Calculated properties

crystal; case; functional; remark; result
V_O with 2 added H near the a-Al₂O₃/a-InGaZnO₄ interface; 2.5 Å into the amorphous InGaZnO4 from interface 2; hybrid DFT (HSE06); "one site in one model; the glass itself may hold the carrier; the passivant doesn't stay bonded at the defect; includes a wider rearrangement of the stack; an unsure charge correction; this method missed its lab check"; transition level above valence band of amorphous InGaZnO4 (+4/+2) 2.20 eV
O_i near the a-HfO₂/a-InGaZnO₄ interface; 0.5 Å into the amorphous HfO2 from interface 1, bonded to 1 O + 1 Zn at charge +2, bonded to 1 Hf + 1 In + 1 Zn at charge -2; TASK; "one site in one model; a metastable level in HSE06; the glass itself may hold the carrier; includes a wider rearrangement of the stack; the defect moves or rebonds away from this site; not converged with the cell's size; its depth differs with its charge; the same calculation in HSE06 missed its lab check"; transition level above valence band of amorphous InGaZnO4 (-1/-2) 0.94 eV
O_i near the a-SiO₂/a-InGaZnO₄ interface; 2.9 Å into the amorphous InGaZnO4 from interface 2, bonded to 2 O + 1 Zn at charge +2, bonded to 1 In + 1 Si + 2 Zn at charge -2; TASK; "one site in one model; one charge is only metastable; the glass itself may hold the carrier; its depth differs with its charge; the same calculation in HSE06 missed its lab check"; transition level above valence band of amorphous InGaZnO4 (+2/+1) -0.53 eV